{"compound": "bare TiN(100) surface", "system": "recoil ejection of N from the surface, kick along the outward normal to the N atom, which has 5 N-Ti bonds to the surface and is outermost, 0.71 nm² cell at 0 K, one trajectory after a recoil of 9.635 eV", "method": "r²SCAN molecular dynamics", "upward displacement of the N atom at 62.61 fs [Å]": 3.50}